Computed values

| Formula | Case | Theory | Remark | Result |
|---|---|---|---|---|
| 2×1-reconstructed Si(001) with rebonded SB steps, otherwise H-terminated | reaction SiH4(g) → SiH3* + H* (dissociative adsorption; SiH3 goes to the Ge atom and H to the Si atom) at two neighbouring rebonded atoms at a step's foot (bare Si and bare Ge), periodic surface cell, 4.73 nm² | RPBE//r²SCAN+rVV10 | r2SCAN+rVV10 missed its lab check on barriers | activation barrier (from the adsorbed state) 0.10 eV; transition-state energy (relative to the separated reactants) 0.02 eV; reverse barrier 1.86 eV |
| a-InGaZnO4 | O atom (bonded to 2 In and 2 Zn; 3.53 Å from the defect) at an O vacancy (charge 0; the missing O was bonded to 2 In, 1 Ga and 1 Zn; nearest metals Ga at 1.4 Å, In at 2.0 Å, Zn at 2.5 Å, In at 2.7 Å and Zn at 3.2 Å) | LAK on r²SCAN geometries | such values missed their lab check; a learned potential made the glass | quadrupole coupling C_Q of ¹⁷O -3.16 MHz |
| Si3N4 (amorphous, 4.3 NH2 + 4.3 NH per nm²) | F atom (bonded to Hf; accepting an H bond from N; F-Hf 1.95 Å) of intact adsorbed HfF4, surface coverage 0.86 nm⁻² | r²SCAN+rVV10 | one small patch, and a learned potential made the glass; the surface is metastable, as it has a lower form | hydrogen-bond length from H to its acceptor (accepted from N) 2.05 Å; height above the adsorbate-free surface's top heavy atom 0.5 Å |
| pristine copper (111) surface | one impact of a neutral 15 eV Ar atom, normally incident on a substrate at 0 K, aimed 0.1 Å off the outermost copper atom, along a line 0.10 Å from top-layer copper and 1.36 Å from copper 2.1 Å beneath the top, when the projectile experiences its largest force | r²SCAN | not checked against measurements; one trajectory, not a mean | potential energy (relative to the slab at rest and the projectile far away) 10.05 eV |